Rb2PdSSe (Imm2), neutral Rb vacancy, 35-atom cell / DFT-r2SCAN / calculated widest band gap in the vicinity of the Fermi level 1.232 eV / calculated energy gap between occupied and unoccupied states 0.000 eV
monoclinic NaC2O2 (P2_1/c) / revPBE0 / calculated widest band gap in the vicinity of the Fermi level 4.866 eV / calculated energy gap between occupied and unoccupied states 4.866 eV
monoclinic CaGa4O7 (C2/c), substitutional Ge impurity at the O site (site 1 of 4), on 1 of 14 sublattice sites / DFT-PBEsol / calculated widest band gap in the vicinity of the Fermi level 1.562 eV / calculated energy gap between occupied and unoccupied states 1.039 eV
monoclinic Zn3Mo2O9 (P2_1/m), substitutional W impurity at the Mo site (site 1 of 2), on 1 of 4 sublattice sites / DFT-PBEsol / calculated widest band gap in the vicinity of the Fermi level 2.960 eV / calculated energy gap between occupied and unoccupied states 2.960 eV
cubic RbMgBO3 (P2_13), neutral Li interstitial, 24-atom simulation cell / DFT-r2SCAN / calculated widest band gap in the vicinity of the Fermi level 3.866 eV / calculated energy gap between occupied and unoccupied states 0.494 eV
monoclinic BaAgSbSe3 (P2_1/m) / DFT-HSE06 / calculated widest band gap in the vicinity of the Fermi level 1.262 eV / calculated energy gap between occupied and unoccupied states 1.262 eV
rhombohedral KNaPb2Br6 (R3) / mTASK / calculated widest band gap in the vicinity of the Fermi level 4.316 eV / calculated energy gap between occupied and unoccupied states 4.316 eV
monoclinic Ag2In2SiSe6 (Cc), neutral Se vacancy (site 4 of 6), 44-atom simulation cell / DD-r²SCANH / calculated widest band gap in the vicinity of the Fermi level 1.976 eV / calculated energy gap between occupied and unoccupied states 1.976 eV; vs experimental value: undoped Ag2In2SiSe6 (Cc): optical gap 1.72 eV (single crystal, 200 K)